- gas-phase dissociative ionization e⁻ + IrCp(NH3) → IrCp⁺ + NH3 + 2 e⁻: ωB97M-V//ωB97X-D3(BJ) (remark: not checked against measurements) thermochemical threshold at 0 K 7.97 eV
- the gas-phase dissociative electron attachment e⁻ + ZnEt(NMe2) → ZnEt⁻ + NMe2: PBE0-D3(BJ)//ωB97X-D3(BJ) (remark: not checked against measurements) thermochemical threshold at 0 K 2.04 eV
- gas-phase dipolar dissociation e⁻ + In(O₂CH) → In⁺ + O₂CH⁻ + e⁻: ωB97M-V//ωB97X-D3(BJ) (remark: not checked against measurements) thermochemical threshold at 0 K 6.78 eV
- gas-phase ion-pair formation e⁻ + TiF2(NMe2) → TiF(NMe2)⁺ + F⁻ + e⁻: r2SCAN-D4//ωB97X-D3(BJ) (remark: not checked against measurements) thermochemical threshold at 0 K 9.88 eV
- dissociative electron attachment to gas-phase Rh(CO)₃ producing Rh(CO)₂⁻ and CO: ωB97M-V//ωB97X-D3(BJ) (remark: not checked against measurements) thermochemical threshold at 0 K -0.56 eV
- gas-phase dissociative ionization e⁻ + AlMe2Br → AlMeBr + CH3⁺ + 2 e⁻: B2GP-PLYP-D3(BJ)//ωB97X-D3(BJ) (remark: not checked against measurements) thermochemical threshold at 0 K 13.21 eV
- gas-phase dissociative ionization e⁻ + HfCp2F2 → HfCpF2 + Cp⁺ + 2 e⁻: PBE0-D3(BJ)//ωB97X-D3(BJ) (remark: not checked against measurements) thermochemical threshold at 0 K 12.11 eV
- gas-phase dissociative electron attachment e⁻ + Sn(tBu)(NMe2)2 → Sn(tBu)(NMe2) + NMe2⁻: r2SCAN-D4//ωB97X-D3(BJ) (remark: not checked against measurements) thermochemical threshold at 0 K 0.79 eV
- gas-phase negative ion formation via e⁻ + NbBr₄ → NbBr₃⁻ + Br: B2GP-PLYP-D3(BJ)//ωB97X-D3(BJ) (remark: not checked against measurements) thermochemical threshold at 0 K 1.46 eV
- gas-phase EI fragmentation SnClBr + e⁻ → [SnCl]⁺ + Br + 2e⁻: PBE0-D3(BJ)//ωB97X-D3(BJ) (remark: not checked against measurements) thermochemical threshold at 0 K 10.59 eV
- the gas-phase dissociative electron attachment e⁻ + Si(NMe2)2 → Si(NMe2) + NMe2⁻: r2SCAN-D4//ωB97X-D3(BJ) (remark: not checked against measurements) thermochemical threshold at 0 K 2.86 eV
- gas-phase dissociative electron attachment e⁻ + nPrCOOH → CH3CH2CH2CO2⁻ + H, parent molecule: butyric acid: PBE0-D3(BJ)//ωB97X-D3(BJ) (remark: not checked against measurements) thermochemical threshold at 0 K 1.34 eV
- the gas-phase ion-pair formation e⁻ + SiH3(iPr-amd) → SiH2(iPr-amd)⁺ + H⁻ + e⁻, iPr-amd: N,N'-diisopropylacetamidinato: B2GP-PLYP-D3(BJ)//ωB97X-D3(BJ) (remark: not checked against measurements) thermochemical threshold at 0 K 7.32 eV
- Cl⁺ fragment ion production via e⁻ + ZrOCl₂ → ZrOCl + Cl⁺ + 2e⁻ in the gas phase: r2SCAN-D4//ωB97X-D3(BJ) (remark: not checked against measurements) thermochemical threshold at 0 K 18.05 eV
- dissociative electron attachment to gas-phase Co(CO)₃ producing Co(CO)₂⁻ and CO: r2SCAN-D4//ωB97X-D3(BJ) (remark: not checked against measurements; a ground state's spin is unsure) thermochemical threshold at 0 K 0.71 eV
- gas-phase dissociative ionization e⁻ + GaCl2(OPh) → GaCl2 + OPh⁺ + 2 e⁻: ωB97M-V//ωB97X-D3(BJ) (remark: not checked against measurements) thermochemical threshold at 0 K 11.43 eV
- the gas-phase ion-pair formation e⁻ + SrMe2 → SrMe⁺ + CH3⁻ + e⁻: r2SCAN-D4//ωB97X-D3(BJ) (remark: not checked against measurements) thermochemical threshold at 0 K 7.03 eV
- the gas-phase dissociative ionization e⁻ + Si(OH)2(OMe)2 → Si(OH)(OMe)2⁺ + OH + 2 e⁻: B2GP-PLYP-D3(BJ)//ωB97X-D3(BJ) (remark: not checked against measurements) thermochemical threshold at 0 K 12.02 eV
- gas-phase ion-pair formation e⁻ + GaCl(OiPr) → Ga(OiPr)⁺ + Cl⁻ + e⁻: CCSD(T)//ωB97X-D3(BJ) (remark: not checked against measurements) thermochemical threshold at 0 K 7.54 eV
- electron-induced cleavage of a free YH₂(NH₂) molecule into neutral YH₂, the NH₂⁺ fragment ion and 2 outgoing electrons: ωB97M-V//ωB97X-D3(BJ) (remark: not checked against measurements) thermochemical threshold at 0 K 15.52 eV
- the gas-phase dissociative ionization e⁻ + InCl3(NMe3) → InCl2(NMe3) + Cl⁺ + 2 e⁻: ωB97M-V//ωB97X-D3(BJ) (remark: not checked against measurements) thermochemical threshold at 0 K 17.10 eV
- NH₂⁻ formation from gaseous Rh(NH₂)₃ by electron-induced ion-pair dissociation, leaving Rh(NH₂)₂⁺: r2SCAN-D4//ωB97X-D3(BJ) (remark: not checked against measurements; a ground state's spin is unsure) thermochemical threshold at 0 K 10.03 eV
- the gas-phase dissociative electron attachment e⁻ + RuCpMe → RuCp⁻ + CH3: ωB97M-V//ωB97X-D3(BJ) (remark: not checked against measurements; a ground state's spin is unsure) thermochemical threshold at 0 K 2.40 eV
- I⁺ fragment ion production via e⁻ + AsOI₂ → AsOI + I⁺ + 2e⁻ in the gas phase: r2SCAN-D4//ωB97X-D3(BJ) (remark: not checked against measurements) thermochemical threshold at 0 K 11.05 eV